DFT results

Crystal	Space group	Theory	Mean atoms-in-molecules (AIM) charge on Cr [e]	Mean atoms-in-molecules (AIM) charge on Ti [e]	Mean atoms-in-molecules (AIM) charge on Se [e]
CrTi2Se6	C2/m, #12	r2SCAN+rVV10	1.21	1.70	-0.77